Simulation summary

Formula	Symmetry	Theory	Result
(111) cubic Laves phase Mo2Hf surface	-	r²SCAN	γ_surf 3.02 J m⁻²
tetragonal Ge2SiO6	P42/mnm	DD-r2SCANH with spin-orbit coupling	theoretical band gap 6.20 eV